Simulation summary

Formula, Method, Most stable charge with Fermi level in mid gap [e], Highest stable charge [e], Lowest stable charge [e]
a vacancy of Mo beside a vacancy of S in free-standing monolayer 2H-MoS2, dielectric-dependent range-separated hybrid r2SCAN, 0.00, 1, -2